First-principles data

1. Ga₆PAs₅ (Cm, No. 8), (0 1 0) facet, thickness t = 11.9 Å: PBEsol+D3(BJ) EA 4.08 eV
2. V₂Hf₂C₃ (C2/m, No. 12), (0 0 1) facet, thickness t = 14.9 Å: HSE06 electronic density of states near the Fermi level (within about 0.2 eV) 0.185 states/eV per atom, spin polarization near the Fermi level 39.99 %, max. atomic spin moment m_s 1.221 Bohr magnetons
3. PuSrO₄ (R3̄m, No. 166), neutral V_O (10-fold site), 24-atom cell, μ_i = μ_i(pure element): r2SCAN (remark: doubtful: it includes the strain energy of another functional's geometry) ΔE_f -0.94 eV
4. Ga₂AgAsSe₂ (I4̄m2, No. 119): MACE-MPA-0 (machine-learned potential) (remark: without LO-TO splitting) top zone-centre optical mode 242 cm⁻¹
5. ZnRuZr₂ (P4/mmm, No. 123), (1 1 0) facet, thickness t = 9.2 Å: HSE06 calculated band gap 0.00 eV
6. CdPb₄S₅ (I4, No. 79), (1 1 0) facet, thickness t = 6.5 Å: PBEsol EA 2.97 eV
7. AlHf₂ (I4/mcm, No. 140): BLYP electronic density of states near the Fermi level (within about 0.2 eV) 1.103 states/eV per atom
8. SnPtMg₂ (P4/mmm, No. 123): r2SCAN lattice parameter a 3.123 Å, unit cell dimension c 7.874 Å, density 7.836 g/cm3, mean NN distance 2.825 Å, min. internuclear distance 2.726 Å
9. AlWO₄ (P2₁/c, No. 14), (0 1 0) facet, thickness t = 4.5 Å: PET-MAD-S 1.6 (machine-learned potential) specific surface energy 1.11 J/m2
10. NiFeCs₂C₆N₆ (Fm3̄m, No. 225), neutral V_Cs, 32-atom simulation cell: TASK net spin magnetization integrated over the cell 5.008 Bohr magnetons, max. atomic spin moment m_s 1.753 Bohr magnetons
11. TiCu2Al (Fm-3m): r2SCAN electronic density of states near the Fermi level (within about 0.4 eV) 0.423 states/eV per atom
12. Bi₂O₂S (bismuth oxysulfide) (Pnnm, No. 58), (1 0 0) facet, thickness t = 3.8 Å: HSE06 EA 2.98 eV